| Compound | Symmetry | Functional | Heat of formation [eV atom⁻¹] | lab value |
|---|---|---|---|---|
| HfReMn | Amm2 | r2SCAN meta-GGA | -0.3 | - |
| InSbSe2 | R-3m | r2SCAN+rVV10 | -0.3 | - |
| Gd2Ru2In | Immm | r2SCAN meta-GGA | -0.4 | - |
| Cu16In7VO32 | C2 | r2SCAN meta-GGA | -1.1 | - |
| Co3Al3Si | R-3m | r2SCAN meta-GGA | -0.4 | - |
| GdNiIn | P-62m | r2SCAN meta-GGA | -0.5 | - |
| Hf7TiO16 | P-1 | r2SCAN meta-GGA | -3.7 | - |
| Fe5Sn | Cmmm | r2SCAN meta-GGA | 0.1 | - |
| NiZn2 | P4/mmm | r2SCAN meta-GGA | -0.2 | - |
| ThCr2Si2-type SrCo2Si2 | I4/mmm | r2SCAN meta-GGA | -0.5 | - |
| CaPdZn | Pnma | r2SCAN meta-GGA | -0.6 | - |
| PtAsP | P213 | r2SCAN meta-GGA | -0.7 | - |
| inverse Heusler Fe2CoGa | - | r2SCAN meta-GGA | -0.1 | - |
| SrPd2Bi2 | P21/m | r2SCAN+rVV10 | -0.6 | - |
| Hf2Ti3C4 | C2/m | r2SCAN meta-GGA | -1.0 | - |
| Fe6AlGe | R-3m | r2SCAN meta-GGA | -0.1 | - |
| Sr3CdO | P4/mmm | r2SCAN+rVV10 | -1.3 | - |
| ScMoO4 | P2/c | r2SCAN meta-GGA | -2.8 | - |
| CaMg2Bi2 | P-3m1 | r2SCAN+rVV10 | -0.7 | - |
| Ta2NiSe7 | C2/m | r2SCAN+rVV10 | -0.7 | - |
| RuAuBe2 | Fm-3m | r2SCAN meta-GGA | -0.3 | - |
| Ruddlesden-Popper Sr2TiO4 | I4/mmm | r2SCAN meta-GGA | -3.4 | formation enthalpy = -2287.4 kJ/mol (298 K) |
| SnTaSe2 | P-6m2 | r2SCAN+rVV10 | -0.7 | - |
| Li16Tl15Zn16AuS32 | P1 | r2SCAN meta-GGA | -0.9 | - |